Calculated properties

At the r2SCAN+rVV10 level, a full inhibitor layer of butylphosphonic acid (bound by BuPO3H2 + OH* → PC4H10O3* + H2O) on a-HfO₂ (6.7 OH/nm²) (1.19 nm² cell, 3.3 molecules per nm²) (remark: one patch of a glass that a learned potential made; sensitive to the site; some protons have moved) shows a mean d(O-Hf) of the bonds to the surface of 2.19 Å, an average Bader charge on each molecule's largest adsorbed fragment of -0.74 e and a change in cell dipole moment relative to the uninhibited surface, positive with the positive end outward of -0.09 e Å.